Simulation summary

Within r²SCAN, N solute atom in the Σ7 (321)/[-111] symmetric tilt GB in face-centred cubic Cu (one solute atom per 0.96 nm²) (remark: not checked against measurements) is found to have a free-surface segregation energy from an interstitial site in bulk Cu (negative if bound) (solute left where the cleavage finds it) of -0.94 eV.